Calculated properties

## La4PSbAs2 (Cmmm), -2.25% biaxial strain in the (001) plane, other dimensions held
HSE06 results
average DOS within approximately ±0.2 eV of the Fermi level: 0.050 states/eV per atom

## Pt-Cd compound Pt₅Cd (Cmmm)
TM results
average DOS within approximately ±0.2 eV of the Fermi level: 0.914 states/eV per atom

## Mn-Fe-Pd-Co compound MnFe₂PdCo₂ (P4mm)
r²SCAN+rVV10 results
remark: doubtful: it relaxed to a cell whose proportions differ from the given one's by over 8%
average DOS within approximately ±0.2 eV of the Fermi level: 0.480 states/eV per atom
spin polarisation near the Fermi level: -41.31 %
largest atomic spin magnetic moment: 3.852 μB
orbital moment of the most magnetic element: 0.011 μB

## BaNiPdP₄ (barium nickel palladium phosphide) (I-4m2), -0.5% [100] uniaxial strain
rev-vdW-DF2 results
average DOS within approximately ±0.2 eV of the Fermi level: 0.372 states/eV per atom

## CuAl2-type FeGe₂, uniaxial [001] strain of +1.5%, laterally clamped
r2SCAN results
average DOS within approximately ±0.2 eV of the Fermi level: 0.400 states/eV per atom
spin polarisation near the Fermi level: -8.83 %
largest atomic spin magnetic moment: 2.029 μB
E_strain: 2.482 meV/atom
axial stress under uniaxial loading (tensile positive): 3.592 GPa
observed: unstrained FeGe2 (I4/mcm): ordered moment 1 μB (for Fe, 4.2 K, approximate)

## Hg2Al2SeTe3 (C2)
MS2 results
average DOS within approximately ±0.2 eV of the Fermi level: 0.412 states/eV per atom

## AlGa₂InP₂N₂ (P2), uniaxial [010] strain of +2%, laterally clamped
r2SCAN results
average DOS within approximately ±0.2 eV of the Fermi level: 0.058 states/eV per atom
E_strain: 3.200 meV/atom
axial stress under uniaxial loading (tensile positive): 3.155 GPa

## Ag-Cd-Ga compound Ag₆CdGa (P4/mmm), lattice fixed to that of Ag₆ZnGa
r2SCAN results
average DOS within approximately ±0.2 eV of the Fermi level: 0.293 states/eV per atom

## MnAl (Pm-3m), +1.6% biaxial strain in the (001) plane
MS1 results
average DOS within approximately ±0.2 eV of the Fermi level: 0.611 states/eV per atom
average vF: 4.204 10⁵ m/s
spin polarisation near the Fermi level: -5.17 %
largest atomic spin magnetic moment: 2.615 μB
E_strain: 14.83 meV/atom
average in-plane stress (tensile positive): -4.695 GPa
observed: unstrained MnAl (τ, P4/mmm): ordered moment 1.94 μB (for Mn)

## Y₅P (yttrium phosphide) (R-3m)
r²SCAN+D3(BJ)-ATM results
average DOS within approximately ±0.2 eV of the Fermi level: 1.218 states/eV per atom

## Nb₅C₄N (R-3m), at 5 GPa
r²SCAN+SOC results
average DOS within approximately ±0.2 eV of the Fermi level: 0.364 states/eV per atom

## CoNiSi₂ (cobalt nickel silicide) (Pmc2₁), (001) biaxial strain, ε = +1%
LDA results
average DOS within approximately ±0.2 eV of the Fermi level: 0.334 states/eV per atom